Simulation summary

Y3AsSe3 (space group Pm-3m), Cl on Se's site by derived from HSE06, and from a hydrogen-like model (on r²SCAN+rVV10's band mass), and from the study of a defect (r²SCAN+rVV10, against HSE06's band edges) => charged-defect formation energy of ionized chlorine (Fermi energy at the CBM) -0.05 eV